Computed values

free pair of neutral sodium and calcium atoms, head-on approach along the lowest potential curve found, at the stated c.m. energy by scalar-relativistic PBE0 (remark: not checked against measurements) → r_min(E = 1 eV) 2.482 angstrom, r_min(E = 3 eV) 1.996 angstrom, r_min(E = 10 eV) 1.528 angstrom, r_min(E = 30 eV) 1.208 angstrom, r_min(E = 100 eV) 0.863 angstrom, r_min(E = 300 eV) 0.609 angstrom
Si₃N₄/Si(001) interface with a nearby nitrogen vacancy, within a-Si₃N₄, 1.6 Å beyond interface 2, first shell of 3 Si by HSE (remark: one site in one model; one charge is only metastable; the glass itself may hold the carrier; this method missed its lab check) → ε_vert(-1→0) − EV(Si) 0.59 eV, relaxation energy after the vertical transition from charge -1 to 0 1.24 eV, mass-weighted displacement ΔQ between charge states 0 and -1 3.1 amu^½ Å
Si(100)-(2×1) slab fully F-capped at the dimers, one F per dimer atom, etch step (*Si)2(*SiF)GeF + HF(g) → (*Si)2GeF2 + *SiHF (HF breaking the Ge-Si dimer bond; Ge in place of the reacting Si atom), lateral cell area of 1.18 nm² by transition-state theory on r²SCAN+rVV10 (remark: this method missed its lab check on barriers) → log10 of the rate per vacant site in s⁻¹ for barrier crossing from the gas phase, 1 Torr and 25 °C -15.9, log10 of the rate per vacant site in s⁻¹ for barrier crossing from the gas phase, 1 Torr and 250 °C -7.7, log10 of the rate per vacant site in s⁻¹ for barrier crossing from the gas phase, 1 Torr and 600 °C -3.3, log10 of the rate coefficient in s⁻¹ for crossing the activation barrier from the adsorbed state, 25 °C -13.2, log10 of the rate coefficient in s⁻¹ for crossing the activation barrier from the adsorbed state, 250 °C -2.0, log10 of the rate coefficient in s⁻¹ for crossing the activation barrier from the adsorbed state, 600 °C 4.0
the aqueous cleavage of the Si-O bond of Si(OSiH3)2(CH3)-OSiH3 (a cluster model of a low-k organosilicate) by two HF, 3 further explicit waters, etchant at 1 mol/L, its parts already together, direct path with no adduct by PBE0-D3(BJ)/SMD//B3LYP-D4 (remark: this method missed its lab check) → overall free-energy barrier ΔG‡ (25 °C, largest climb from the reactants or any earlier minimum) 79.5 kJ mol⁻¹, log10 of the per-bond transition state theory rate in s⁻¹ at 25 °C with 1 M preformed etchant complex -1.1